Within DFT-HSE06, Sc4Pt4Bi3Sb [P-43m, no. 215] (remark: doubtful: it includes the strain energy of another functional's geometry) is found to have a ΔE_mix vs. F-43m ScPtSb and F-43m ScPtBi of 2.321 meV per atom.
Zn4Cu [I4/mmm, no. 139] was studied in MACE-MPA-0 (machine-learned potential), where its cell volume per atom equals 14.0 A^3/atom.
SiTeS [I212121, no. 24] was studied in DFT-PBEsol, where its cell volume per atom equals 27.3 A^3/atom.
Within vdW-DF-C09, VTaCSe2 [P3m1, no. 156] (+0.75% (11-20) biaxial strain) is found to have a cell volume per atom of 16.1 A^3/atom.
Within DFT-PBEsol, Si3As4 [P63/m, no. 176] (remark: without LO-TO splitting) is found to have a top zone-centre optical mode of 406 cm-1.
Within DFT-r2SCAN, Rb2CaCl2I2 [I4/mmm] is found to have a lattice parameter a of 5.379 Å, a unit cell dimension c of 18.59 Å, a calculated density of 3.309 g/cc, a mean NN distance of 3.085 Å, a minimum distance from Ca to its nearest neighbors of 2.689 Å and a longest center-to-vertex distance in the Ca coordination polyhedron of 2.689 Å.
Mg2Cd3Te5 [R3m] (-3% biaxial strain in the (10-10) plane) was studied in PET-OMat-S+D3(BJ) (machine-learned potential), where its strain energy E_s equals 10.11 meV per atom and its direction-averaged in-plane stress σ_ip (positive for tension) equals -1.612 GPa.
Sc2ZnO4 [R3m, no. 160] was studied in ωB97X, where its theoretical electronic band gap equals 9.66 eV.
Within DFT-PBEsol, ordered In0.75Ga0.25N [I-42m, no. 121] is found to have a cell volume per atom of 14.4 A^3/atom.
Within DFT-r2SCAN, Cs2BaMnBr6 [P-3m1, no. 164] is found to have a frequency of the lowest Γ-point optical mode (negative values denote imaginary frequencies) of 13.27 cm-1.
Al5P2Sb3 [I-4m2] was studied in PET-OMat-S+D3(BJ) (machine-learned potential), where its ΔH_f equals -0.21 eV atom⁻¹.
YIn3 [I4/mmm, no. 139] was studied in DFT-r2SCAN, where its near-Fermi-level density of states (DOS, window half-width ≈ 0.2 eV) equals 0.488 states/eV per atom, its ⟨v_F⟩ equals 8.002 10⁵ m/s, its unscreened plasma energy averaged over polarisation directions equals 5.994 eV, its in-plane Drude plasma frequency equals 5.783 eV, its c-axis Drude plasma frequency equals 6.394 eV and its bulk resistivity × MFP, directional mean equals 11.57 10⁻¹⁶ Ω m².
Within DFT-r2SCAN, cubic perovskite CsMgCl3 (pressurized to 4 GPa) (remark: without LO-TO splitting) is found to have a top zone-centre optical mode of 304 cm-1.
Within AM05, CsC4N3 [P-1, no. 2] is found to have an electron band mass of 5.09 mₑ.
TaFeIr2 [I-4m2, no. 119] was studied in MS-B86bl (remark: not the ground state), where its cell volume per atom equals 14.2 A^3/atom.
CoS [P63/mmc, no. 194] (lattice parameters set to TaS values) was studied in TPSS, where its near-Fermi-level density of states (DOS, window half-width ≈ 0.2 eV) equals 1.605 states/eV per atom, its ⟨v_F⟩ equals 1.650 10⁵ m/s, its near-E_F spin polarization equals -31.37 % and its largest atomic spin magnetic moment equals 1.490 μB.